Formula, Case, Functional, Remark, "Solute segregation energy, referenced to a substitutional site in bulk WSi2 (negative values favour segregation) [eV]"
Mn on the Si site at the coincidence interface between tetragonal WSi2(110) and Ti-terminated TiN(111), "substituting on the most open Si site, one solute atom per 0.71 nm², matched at 4:9 surface cells, rotated by 0.2°, TiN strained by 1.2% and 0.4%", r²SCAN, "not checked against measurements; an idealized interface, with no sites tried inside the TiN", -0.16
substitutional Ag on W sites at the (112)[1-10] symmetric tilt grain boundary of C11b-WSi2, "substituting on the most open W site, one solute atom per 0.82 nm²", r²SCAN, not checked against measurements, -1.00